{"compound": "LiMgPdHg", "space_group": "F-43m", "system": "Zn substituting for Hg, 1 in 8", "method": "PBE", "substitution energy [eV]": -0.15}
{"compound": "sodium lutetium sulfide", "space_group": "R-3m, #166", "system": "Cd substituting for Na (Cd_Na), 1 in 7", "method": "PET-OMAD-S (machine-learned potential)", "substitution energy [eV]": 1.98}
{"compound": "SnGe4C", "space_group": "P3m1", "system": "In substituting for Sn, 1 in 4", "method": "LDA", "substitution energy [eV]": -0.04}
{"compound": "Ge3Si", "space_group": "P3m1, #156", "system": "C substituting for Si (C_Si) (site 1 of 2), 1 in 8", "method": "PBEsol", "remark": "doubtful: it includes the strain energy of another functional's geometry", "substitution energy [eV]": 2.44}
{"compound": "α-calcium pentafluoroaluminate", "space_group": "C2/c, #15", "system": "Pb substituting for Al (Pb_Al), 1 in 4", "method": "PBEsol", "remark": "doubtful: it includes the strain energy of another functional's geometry", "substitution energy [eV]": 7.20}
{"compound": "Sc2InN3", "space_group": "Immm, #71", "system": "O substituting for N (O_N) (site 1 of 2), 1 in 15", "method": "MACE-MPA-0 (machine-learned potential)", "substitution energy [eV]": -3.12}
{"compound": "KNbSe2", "space_group": "P63/mmc", "system": "Br substituting for Se, under -2% of biaxial strain in the (0001) plane, 1 in 16", "method": "PET-OMAD-S (machine-learned potential)", "substitution energy [eV]": 0.83}
{"compound": "Ba2PdO3", "space_group": "Immm, #71", "system": "P substituting for O (P_O) (next to 1 Pd), 1 in 15", "method": "SevenNet-l3i5 (machine-learned potential)", "substitution energy [eV]": 4.07}
{"compound": "Sn3SiC4", "space_group": "P-43m, #215", "system": "P substituting for C (P_C), 1 in 16", "method": "PET-MAD-S 1.6 (machine-learned potential)", "substitution energy [eV]": -0.59}
{"compound": "beta-silicon nitride", "system": "O substituting for N (O_N) (site 1 of 2), 1 in 16", "method": "SevenNet-0 (machine-learned potential)", "substitution energy [eV]": -1.28}
{"compound": "TiSiO4", "space_group": "C2", "system": "Hf substituting for Ti, 1 in 6", "method": "optB88-vdW", "remark": "doubtful: it includes the strain energy of another functional's geometry", "substitution energy [eV]": -0.60}
{"compound": "Mg2AsI", "space_group": "P3m1, #156", "system": "Al substituting for Mg (Al_Mg) (3-fold site), under -0.75% of biaxial strain in the (0001) plane (on the ordered crystal's own axes), 1 in 18", "method": "PET-MAD-S 1.6 (machine-learned potential)", "substitution energy [eV]": 0.30}
{"compound": "C15 CaAl2", "space_group": "Fd-3m, #227", "system": "Ge substituting for Al (Ge_Al), 1 in 16", "method": "LDA", "remark": "doubtful: it includes the strain energy of another functional's geometry", "substitution energy [eV]": -0.33}
{"compound": "beta-Ti3Au", "space_group": "Pm-3n, #223", "system": "Cu substituting for Au (Cu_Au), 1 in 8", "method": "LDA", "remark": "doubtful: it includes the strain energy of another functional's geometry", "substitution energy [eV]": 1.46}
{"compound": "In2AlN3", "space_group": "P3m1, #156", "system": "O substituting for N (O_N) (site 6 of 6), 1 in 18", "method": "SevenNet-l3i5 (machine-learned potential)", "substitution energy [eV]": -2.05}
{"compound": "HfZrTi2O8", "space_group": "Imm2", "system": "Sb substituting for Ti (site 1 of 2), 1 in 6", "method": "PET-OMat-S (machine-learned potential)", "substitution energy [eV]": 5.10}
{"compound": "γ-gallium selenide", "system": "Bi substituting for Se (Bi_Se) (site 2 of 2), 1 in 14", "method": "PBE+D3(BJ)", "substitution energy [eV]": 2.02}
{"compound": "cubic BAs", "space_group": "F-43m", "system": "S substituting for As, 1 in 16", "method": "PBE+D3(BJ)", "remark": "doubtful: it includes the strain energy of another functional's geometry", "substitution energy [eV]": 1.14}
{"compound": "TiPtSTe3", "space_group": "Pm, #6", "system": "Bi substituting for Te (Bi_Te) (site 2 of 3), 1 in 12", "method": "PET-OMat-S (machine-learned potential)", "remark": "doubtful: it includes the strain energy of another functional's geometry", "substitution energy [eV]": 0.32}
{"compound": "Hf2CN", "space_group": "P4/mmm, #123", "system": "O substituting for N (O_N), 1 in 8", "method": "PBEsol", "remark": "doubtful: it includes the strain energy of another functional's geometry", "substitution energy [eV]": -1.32}
{"compound": "Ga2AlAs3", "space_group": "Cm, #8", "system": "Se substituting for As (Se_As) (next to 1 Al and 3 Ga), under -1% of biaxial strain in the (001) plane, 1 in 15", "method": "PBE", "remark": "doubtful: it includes the strain energy of another functional's geometry", "substitution energy [eV]": 0.49}
{"compound": "Ga2InN3", "space_group": "P3m1, #156", "system": "Ge substituting for In (Ge_In), 1 in 4", "method": "PBE", "remark": "doubtful: it includes the strain energy of another functional's geometry", "substitution energy [eV]": -0.28}
{"compound": "InAlS3", "space_group": "R-3, #148", "system": "Si substituting for Al (Si_Al), 1 in 6", "method": "PBEsol", "substitution energy [eV]": 2.22}
{"compound": "MgZn2O3", "space_group": "P-3m1, #164", "system": "Ag substituting for Mg (Ag_Mg), under +3% of biaxial strain in the (0001) plane ({111} on the underlying cubic axes), 1 in 4", "method": "PBEsol", "substitution energy [eV]": 6.03}
{"compound": "HgZnS2", "space_group": "R3m, #160", "system": "Cu substituting for Zn (Cu_Zn), 1 in 7", "method": "PET-OMat-S (machine-learned potential)", "substitution energy [eV]": 1.43}
{"compound": "PdNi3Si4", "space_group": "Pm, #6", "system": "Fe substituting for Ni (Fe_Ni) (site 3 of 3), 1 in 12", "method": "r2SCAN", "remark": "doubtful: it includes the strain energy of another functional's geometry", "substitution energy [eV]": 0.61}
{"compound": "WMoS2Te2", "space_group": "P-6m2, #187", "system": "Ta substituting for Mo (Ta_Mo), 1 in 4", "method": "optB88-vdW", "substitution energy [eV]": -1.61}
{"compound": "cesium", "space_group": "P63/mmc, #194", "system": "substitutional Ba atom (Ba_Cs), 1 in 36", "method": "PET-OMat-S (machine-learned potential)", "substitution energy [eV]": 0.58}
{"compound": "stishovite (SiO2)", "space_group": "P42/mnm", "system": "Ag substituting for Si, 1 in 8", "method": "r2SCAN", "remark": "doubtful", "substitution energy [eV]": 11.21}
{"compound": "CdHgTe2", "space_group": "P-4m2, #115", "system": "As substituting for Te (As_Te), 1 in 16", "method": "PBEsol", "substitution energy [eV]": 1.03}
{"compound": "WCuAl4", "space_group": "Cmme, #67", "system": "Ni substituting for Cu (Ni_Cu), 1 in 6", "method": "PBE", "remark": "doubtful: it includes the strain energy of another functional's geometry", "substitution energy [eV]": -1.01}
{"compound": "TaNb2CN2", "space_group": "P3m1, #156", "system": "Sn substituting for Nb (Sn_Nb) (next to 3 C and 3 N), 1 in 8", "method": "PBE", "substitution energy [eV]": 4.91}